single Mn adatom on 3% biaxially tensile-strained Mo(110) by DFT (PBEsol) (remark: not checked against measurements) -> hopping diffusion barrier E_hop along the lowest-barrier direction 0.307 eV
isolated Pt(ads) on biaxially strained Ni(111) (ε = −1.5%, compressive) by r²SCAN+rVV10 (remark: not checked against measurements) -> hopping diffusion barrier E_hop along the lowest-barrier direction 0.101 eV
Mg adatom on Pd(111) by RPBE (remark: the same calculation in r2SCAN+rVV10 missed its lab check on barriers; the slab's magnetism may be an artefact) -> hopping diffusion barrier E_hop along the lowest-barrier direction 0.077 eV
a single In adatom on monolayer MoSe2 by HSE06//r²SCAN+rVV10 (remark: the same calculation in r2SCAN+rVV10 missed its lab check on barriers) -> hopping diffusion barrier E_hop along the lowest-barrier direction 0.181 eV
a single Sn adatom on Au(111) by DFT (PBEsol) (remark: the same calculation in r2SCAN+rVV10 missed its lab check on barriers) -> hopping diffusion barrier E_hop along the lowest-barrier direction 0.123 eV, exchange diffusion barrier with a surface atom 0.716 eV
single Sn adatom on TiN(111) with 1 ML of O occupying the sites of the next N layer by RPBE (remark: the same calculation in r2SCAN+rVV10 missed its lab check on barriers; an idealized termination) -> hopping diffusion barrier E_hop along the lowest-barrier direction 0.265 eV
H (isolated adatom) on TaN (cubic phase, bare (100) surface, distorted) by RPBE (remark: the same calculation in r2SCAN+rVV10 missed its lab check on barriers; a soft, vacancy-free slab, unlike the real crystal) -> hopping diffusion barrier E_hop along the lowest-barrier direction 0.746 eV, adatom migration barrier for hopping in the second most favorable direction 0.818 eV
a single Co adatom on Ag(111) under 3% of biaxial tension by RPBE (remark: not checked against measurements) -> hopping diffusion barrier E_hop along the lowest-barrier direction 0.037 eV
isolated Ti(ads) on biaxially strained Ru(0001) (ε = −1.5%, compressive) by r²SCAN+rVV10 (remark: not checked against measurements) -> hopping diffusion barrier E_hop along the lowest-barrier direction 0.389 eV
a single Ir adatom on Pt(111) by r²SCAN+rVV10 (remark: this method missed its lab check on barriers) -> hopping diffusion barrier E_hop along the lowest-barrier direction 0.374 eV
single V adatom on clean Si(100)-p(2×2) with buckled dimers by r²SCAN+rVV10 (remark: this method missed its lab check on barriers; a lower route may have been missed; the adatom is metastable, as it's lower once it enters or rearranges the surface; it lies within the top layers, so is no ordinary adatom; assumes that the spin changes freely along the path; functionals disagree on its spin) -> hopping diffusion barrier E_hop along the lowest-barrier direction 1.023 eV
a single P adatom on Nb(110) by r²SCAN+rVV10 (remark: this method missed its lab check on barriers) -> hopping diffusion barrier E_hop along the lowest-barrier direction 0.601 eV
a single W adatom on Al(111) under 1.5% of biaxial compression by DFT (PBEsol) (remark: not checked against measurements; the adatom is metastable, as it's lower once it enters or rearranges the surface) -> hopping diffusion barrier E_hop along the lowest-barrier direction 0.131 eV, exchange diffusion barrier with a surface atom 0.655 eV
isolated Pt(ads) on biaxially strained Rh(111) (ε = −3%, compressive) by DFT (PBEsol) (remark: not checked against measurements) -> hopping diffusion barrier E_hop along the lowest-barrier direction 0.188 eV
a single Mn adatom on W(211) by RPBE (remark: the same calculation in r2SCAN+rVV10 missed its lab check on barriers) -> hopping diffusion barrier E_hop along the lowest-barrier direction 0.393 eV, adatom migration barrier for hopping in the second most favorable direction 1.253 eV, exchange diffusion barrier with a surface atom 1.981 eV
single zinc atom supported on bare α-Al2O3(0001) by r²SCAN+rVV10 (remark: this method missed its lab check on barriers) -> hopping diffusion barrier E_hop along the lowest-barrier direction 0.091 eV